{"compound": "amorphous SiO2 surface model (OH coverage = 4.1 nm⁻²)", "system": "band of the O-H stretch of hydrogen-bonded OH bonded to Hf and Si (one mode per cell) at the reacting site before the step O-H* + O-Hf(OH)3* → (O)2Hf(OH)2* + H2O (earlier: HfCl4 binds at O-H and loses Cl as HCl, then H2O replaces the grafted group's Cl with OH, releasing HCl (three times)), cell covering 1.5 square nanometres", "method": "rev-vdW-DF2", "remark": "not checked against measurements; one small patch, and a learned potential made the glass", "infrared intensity (per cell, field normal to the surface) [km/mol]": 97}